Simulation summary

At the PET-MAD-S 1.6 (machine-learned potential) level, GeGa2Te4 (R-3m, #166) shows a formation energy of -0.03 eV/atom. At the MACE-MPA-0 (machine-learned potential) level, ScB5N6 (P-6m2) (remark: doubtful: it includes the strain energy of another functional's geometry) shows a formation energy of -0.19 eV/atom. According to DFT (PBE), HoNiGa (Pnma, #62) has a formation energy of -0.65 eV/atom. At the AM05 level, TlInSSe (R3m, #160) shows a formation energy of -0.47 eV/atom. According to PET-OMat-S (machine-learned potential), Re2S3Te (Imm2, #44) (remark: doubtful: it includes the strain energy of another functional's geometry) has a formation energy of -0.19 eV/atom. At the DFT (PBE) level, FeCo6Pt7 (P4/mmm) shows a formation energy of -0.10 eV/atom. Measurements on AlSb (sphalerite, F-43m) find a formation enthalpy of -12.44 kcal/mol, or -0.2697 eV/atom (298 K, extrapolated from 800 K with constant ΔCp, solid-electrolyte emf). At the DFT (PBEsol) level, wurtzite aluminium antimonide shows a formation energy of -0.12 eV/atom. According to optB88-vdW, Hg5S2SeTe2 (I4mm, #107) has a formation energy of -0.04 eV/atom. According to DFT (PBE), Li2SnO2 (P-3m1, #164) (remark: doubtful: it includes the strain energy of another functional's geometry) has a formation energy of -1.38 eV/atom. As measured, K3Sb (P63/mmc) has a formation enthalpy of -188 kJ/mol (hexagonal DO18, 298 K). According to DFT (PBEsol), hexagonal tripotassium antimonide (remark: doubtful: it includes the strain energy of another functional's geometry) has a formation energy of -0.41 eV/atom. According to rev-vdW-DF2, Ge3Br2I4 (P-3m1, #164) has a formation energy of -0.70 eV/atom. At the DFT (PBEsol) level, Zr3TiO8 (P-43m, #215) shows a formation energy of -3.45 eV/atom. According to r2SCAN meta-GGA, Lu4Se3S (Pm-3m, #221) has a formation energy of -1.84 eV/atom. According to DFT (PBEsol), Li2AgBi (Fm-3m) has a formation energy of -0.35 eV/atom. According to DFT (PBE), Ba2BiNbO6 (P4/mmm, #123) has a formation energy of -2.33 eV/atom. According to DFT (PBEsol), InAlN2 (R-3m, #166) has a formation energy of -0.49 eV/atom.